Computed values

At the PBEsol level, SnSi3 [Fmm2] shows a bulk modulus B0 of 69 GPa.
At the PBEsol level, BAlSb2 [P-4m2] shows a volume of 23 Å³/atom.
At the PBEsol+SOC level, AlB2-type ZrB2 [P6/mmm] shows a mean density of states in a window of roughly ±0.2 eV centred on EF of 0.105 states/eV per atom.
According to PET-OMAD-S (machine-learned potential), GaInBP3 [P3m1] (remark: without LO-TO splitting) has a highest phonon wavenumber at q = 0 (without LO–TO splitting) of 706 1/cm.